DFT results

According to SOGGA, tetragonal PbCd2HgSe4 (No. 121) has an elastic constant C33 of 54.42 GPa, an elastic constant C44 of 3.24 GPa, a highest zone-centre vibration of the computed cell of 177.8 cm⁻¹, a Poisson's ratio (Hill average) of 0.450, a longitudinal speed of sound in a polycrystal of 2.894 km/s and a transverse speed of sound in a polycrystal of 0.874 km/s.

According to DFT (PBEsol), rhombohedral SnGe4S3Te2 (No. 160) has an elastic constant C33 of 53.40 GPa, an elastic constant C44 of 23.07 GPa, a Poisson's ratio (Hill average) of 0.282, a longitudinal speed of sound in a polycrystal of 3.799 km/s, a transverse speed of sound in a polycrystal of 2.091 km/s and an elastic Debye temperature of 241.5 K.

According to DFT (PBEsol), tetragonal Ti2Co3Ni4Al5 (No. 99) has an elastic constant C33 of 253.6 GPa, an elastic constant C44 of 111.7 GPa and a Poisson's ratio (Hill average) of 0.312.

At the DFT (PBEsol) level, Zr4SiC2P (P-6m2) shows an elastic constant C33 of 309.9 GPa, an elastic constant C44 of 139.6 GPa, a Poisson's ratio (Hill average) of 0.234, a longitudinal speed of sound in a polycrystal of 7.306 km/s, a transverse speed of sound in a polycrystal of 4.303 km/s and an elastic Debye temperature of 568.3 K.

At the HSE06 hybrid DFT level, rhombohedral NbW3Al2N6 (No. 146) shows an elastic constant C33 of 590.0 GPa, an elastic constant C44 of 17.74 GPa and a Poisson's ratio (Hill average) of 0.397.

At the DFT-LDA level, tetragonal Hg2GeSiP4 (No. 82) shows an elastic constant C33 of 119.6 GPa, an elastic constant C44 of 58.06 GPa, a highest zone-centre vibration of the computed cell of 471.7 cm⁻¹, a Poisson's ratio (Hill average) of 0.289, a longitudinal speed of sound in a polycrystal of 4.882 km/s and a transverse speed of sound in a polycrystal of 2.660 km/s.

According to DFT (PBEsol), tetragonal IrRh5Pt4 (No. 123) has an elastic constant C33 of 440.0 GPa, an elastic constant C44 of 167.8 GPa and a Poisson's ratio (Hill average) of 0.298.

At the WC level, rhombohedral Ca2Mg3Pd (No. 166) shows an elastic constant C33 of 81.65 GPa, an elastic constant C44 of 24.19 GPa and a Poisson's ratio (Hill average) of 0.279.

At the DFT (PBEsol) level, YIr2GaSi (P4/nmm) shows an elastic constant C33 of 242.3 GPa, an elastic constant C44 of 55.26 GPa, a Poisson's ratio (Hill average) of 0.367, a longitudinal speed of sound in a polycrystal of 4.707 km/s, a transverse speed of sound in a polycrystal of 2.157 km/s and an elastic Debye temperature of 282.1 K.

At the DFT (PBEsol) level, rhombohedral NiAu4Sn10 (No. 166) shows an elastic constant C33 of 104.5 GPa, an elastic constant C44 of 12.26 GPa, a Poisson's ratio (Hill average) of 0.456, a longitudinal speed of sound in a polycrystal of 3.070 km/s, a transverse speed of sound in a polycrystal of 0.876 km/s and an elastic Debye temperature of 103.5 K.

According to HSE06 hybrid DFT, hexagonal Sc2AlN (No. 194) has an elastic constant C33 of 244.3 GPa, an elastic constant C44 of 84.39 GPa and a Poisson's ratio (Hill average) of 0.200.

According to DFT (PBEsol), rhombohedral Sc4Ir2Si (No. 166) has an elastic constant C33 of 172.0 GPa, an elastic constant C44 of 54.95 GPa, a Poisson's ratio (Hill average) of 0.357, a longitudinal speed of sound in a polycrystal of 4.833 km/s, a transverse speed of sound in a polycrystal of 2.277 km/s and an elastic Debye temperature of 289.2 K.